Task: estimate the r²SCAN result for a neutral P interstitial in In2Al5P5As2 (R3m) (42-atom cell).
Answer: largest shift of a host atom 0.828 Å

Q: What does r²SCAN give for a neutral Cd interstitial in Cd5ZnS3Te3 (Cm) (36-atom cell)?
A: The largest shift of a host atom is 0.345 Å.

Q: What does r²SCAN give for a B_i^× center in orthorhombic CaMn2NAs (Cmcm, orthorhombic) (30-atom cell)?
A: The largest shift of a host atom is 0.194 Å.

Task: estimate the r²SCAN result for a Mg_i^× center in rhombohedral Mg3Zn4S5Se2 (R3m, rhombohedral) (42-atom cell).
Answer: largest shift of a host atom 1.502 Å

Task: estimate the r²SCAN result for a B_i^× center in monoclinic TaWSi4 (C2/m, monoclinic) (36-atom cell).
Answer: largest shift of a host atom 0.260 Å

Task: estimate the r²SCAN result for a H_i^× center in monoclinic Rb3KZn2Ge2 (Pm, monoclinic) (32-atom cell).
Answer: largest shift of a host atom 0.164 Å

Q: What does PBEsol give for a neutral H interstitial in Mg6Y2Zr (P6/mmm) (27-atom cell)?
A: The largest shift of a host atom is 0.081 Å.

Task: estimate the r²SCAN result for a H_i^× center in orthorhombic Mo5RuPtAl (Pmm2, orthorhombic) (32-atom cell).
Answer: largest shift of a host atom 0.069 Å

Task: estimate the r²SCAN result for a He_i^× center in hexagonal V4GeSiN2 (P-6m2, hexagonal) (32-atom cell).
Answer: largest shift of a host atom 0.703 Å

Q: What does r²SCAN give for a neutral C interstitial in BaCuZn2 (R-3m) (32-atom cell)?
A: The largest shift of a host atom is 0.402 Å.

Q: What does PBEsol give for a He_i^× center in hexagonal Ni6CuGe (P-6m2, hexagonal) (24-atom cell)?
A: The largest shift of a host atom is 0.253 Å.

Task: estimate the r²SCAN result for a neutral O interstitial in Na4TiO4 (P-1) (36-atom cell).
Answer: largest shift of a host atom 0.173 Å

Task: estimate the r²SCAN result for a neutral Cu interstitial in Y6ScAlN8 (R-3m) (48-atom cell).
Answer: largest shift of a host atom 1.001 Å

Q: What does r²SCAN give for a Li_i^× center in orthorhombic In3AlN4 (Pmm2, orthorhombic) (32-atom cell)?
A: The largest shift of a host atom is 0.129 Å.

Task: estimate the PBEsol result for a P_i^× center in orthorhombic In7NP3As3 (Imm2, orthorhombic) (28-atom cell).
Answer: largest shift of a host atom 1.341 Å

Task: estimate the r²SCAN result for a neutral Sn interstitial in SrMnSn (P4/nmm) (24-atom cell).
Answer: largest shift of a host atom 1.119 Å